{"formula": "TaCo4Be3", "sg": "P4/mmm", "case": "(111) surface, no spin", "xc": "r2SCAN meta-GGA", "work function Φ [eV]": 4.63}
{"formula": "A15 Mo3Sn", "case": "(310) face", "xc": "r2SCAN meta-GGA", "work function Φ [eV]": 4.29}
{"formula": "ordered CuTe0.5S0.5", "sg": "P-4m2", "case": "(111) face", "xc": "r2SCAN meta-GGA", "work function Φ [eV]": 5.34}
{"formula": "Ti2Ni", "sg": "I4/mmm", "case": "(105) face, spin polarisation off", "xc": "r2SCAN meta-GGA", "work function Φ [eV]": 3.97}
{"formula": "Hf3Fe2Si3", "sg": "Cmcm", "case": "(010) face, spin polarisation off", "xc": "DFT (PBEsol)", "work function Φ [eV]": 3.79}
{"formula": "YTaN2", "sg": "Pnma", "case": "(112) surface", "xc": "r2SCAN meta-GGA", "work function Φ [eV]": 3.58}
{"formula": "Rb6Au2Se", "sg": "Immm", "case": "(110) face", "xc": "r²SCAN+rVV10", "work function Φ [eV]": 1.92}
{"formula": "Mn3CuAl4", "sg": "Pmmm", "case": "(112) surface", "xc": "r2SCAN meta-GGA", "work function Φ [eV]": 4.60}
{"formula": "MnCuAl2", "sg": "I4/mmm", "case": "(114) face", "xc": "r2SCAN meta-GGA", "work function Φ [eV]": 4.14}
{"formula": "D03 Fe3Ga", "case": "(100) face", "xc": "r2SCAN meta-GGA", "work function Φ [eV]": 4.19}